First-principles data

formula	system	functional	remark	result
dried amorphous SiO2 surface with strained, exposed Si and a free OH density of 1.4 nm⁻²	O atom (bonded to C, and to Si of the surface) of intact adsorbed HCOOH, coverage 0.69 × 10¹⁴ cm⁻²	HSE06 ΔSCF on r2SCAN+rVV10 geometries	its lab check passed, but had no case like this; one small patch, and a learned potential made the glass; the surface is metastable, as it has a lower form; at best metastable, as a reacted form is lower; less sure, as electrons probably drifted into a level that the hole pulls down	O 1s core ionization energy (relative to the vacuum level of the surface with no adsorbate, calibrated using one experimental peak) 541.02 eV; ΔE_B(O 1s) relative to the substrate line 2.86 eV
Ru(0001), with a quarter layer of O in hcp hollows (2×2)	O atom (bonded to H and C, and to Ru of the surface; donating an H bond to O) of intact adsorbed MeOH, coverage 0.99 per nm²	PBEsol ΔSCF on r2SCAN+rVV10 geometries	-	Fermi-referenced O 1s XPS binding energy calibrated to a single measured peak 533.22 eV
hydroxylated α-Al2O3(0001) (15.3 bridging OH/nm²)	surface O atom (bonded to H and 2 Al, and to Si of the adsorbate; donating 2 H bonds to O; 0.1 Å above the adsorbate-free surface's top heavy atom) beside intact adsorbed SiF2, coverage 0.73 × 10¹⁴ cm⁻²	HSE06 ΔSCF on r2SCAN+rVV10 geometries	its lab check passed, but had no case like this	O 1s core ionization energy (relative to the vacuum level of the surface with no adsorbate, calibrated using one experimental peak) 536.64 eV; ΔE_B(O 1s) relative to the substrate line 2.48 eV
hydroxylated monoclinic HfO2(-111), with 2.3 terminal OH and 2.3 bridging OH per nm²	surface O atom (bonded to 2 H and Hf; donating an H bond to O; 0.4 Å above the adsorbate-free surface's top heavy atom) beside reacted acetic acid (split into C2H3O2 (on Hf) and H (on O)), coverage 0.76 per nm²	PBEsol ΔSCF on r2SCAN+rVV10 geometries	its lab check passed, but had no case like this; other products may be lower	O 1s core ionization energy (relative to the vacuum level of the surface with no adsorbate, calibrated using one experimental peak) 538.37 eV; ΔE_B(O 1s) relative to the substrate line 3.02 eV
bare (110) face of InP	O atom (in ClMoO2; bonded to Mo, and to In of the surface; one of 2 alike) of the adsorbed product of the step MoO2Cl2 → MoO2Cl* + Cl*, coverage 0.68 × 10¹⁴ cm⁻²	r2SCAN ΔSCF on r2SCAN+rVV10 geometries	its lab check passed, but had no case like this; the product may have lower forms; less sure, as electrons probably drifted into a level that the hole pulls down	O 1s core ionization energy (relative to the vacuum level of the surface with no adsorbate, calibrated using one experimental peak) 535.98 eV
Mo(110), with half a layer of O in threefold hollows (2×1)	surface O atom (bonded to 3 Mo, and to Si of the adsorbate; 0.3 Å above the adsorbate-free surface's top heavy atom) beside reacted SiMe3(OMe) (split into C3H9Si (on O) and CH3O (on Mo)), coverage 0.89 per nm²	r2SCAN ΔSCF on r2SCAN+rVV10 geometries	its lab check passed, but had no case like this; other products may be lower	Fermi-referenced O 1s XPS binding energy calibrated to a single measured peak 531.44 eV